Simulation summary

rock-salt titanium nitride, indium dopant on a titanium site paired with a vacant titanium site (In_Ti–Va_Ti), in the lowest-energy configuration along its migration path by RPBE (remark: a rival form or path lies close; not checked against measurements) → defect relaxation volume 4.4 Å^3